Task: estimate the HSE06 on r²SCAN+rVV10 geometries result for a free-standing (110) slab of tetragonal (P42/nmc) Hf0.5Zr0.5O2 with 7 cation layers (indexed with a = 3.6 Å, b = 3.6 Å, c = 5.2 Å, alternating Hf/Zr layers, no adsorbates) (remark: not checked against measurements; the film left that phase as it relaxed, and what it became depends on the search; the k-mesh can miss a band edge).
Answer: depth of the valence band maximum below the higher of the two surface vacuum levels 8.18 eV, ionization potential (IP) at the face with the lower vacuum level 8.07 eV, higher-vacuum-level-side electron affinity 2.98 eV, χ (surface with lower E_vac) 2.87 eV and computed band-gap energy (counting any surface states) 5.20 eV

Task: estimate the HSE06 on r²SCAN+rVV10 geometries result for a free-standing (110) film of 7 cation layers cut from tetragonal (P42/nmc) HfO2 (indexed on a 3.6 × 3.6 × 5.2 Å cell, bare, held to its symmetry) (remark: this method missed its lab check; keeps its phase only while its symmetry is held; the k-mesh can miss a band edge).
Answer: ionisation potential from the bulk valence band maximum averaged over the two faces 9.06 eV

Task: estimate the one-shot HSE06 on r²SCAN+rVV10 orbitals and geometries result for a free-standing (001) film of 6 cation layers cut from monoclinic (P21/c) ZrO2 (bare) (remark: not checked against measurements; the k-mesh can miss a band edge).
Answer: IP (average of both sides) 8.08 eV, electron affinity averaged over both surfaces 2.93 eV and computed band-gap energy (counting any surface states) 5.15 eV

Task: estimate the one-shot HSE06 on r²SCAN+rVV10 orbitals and geometries result for a free-standing (110) film of 10 cation layers cut from zinc blende (F-43m) AlN (indexed on a 4.4 × 4.4 × 4.4 Å cell, 2×2 cell, with 5 H2O taken up on each face per 54 Å² cell) (remark: this method missed its lab check; sensitive to the arrangement of H; the k-mesh can miss a band edge).
Answer: ionisation potential from the bulk valence band maximum averaged over the two faces 7.20 eV